DFT results

At the LDA level, ordered Mg0.25Hg0.75S (R3m) shows a volume of 24 Å³/atom.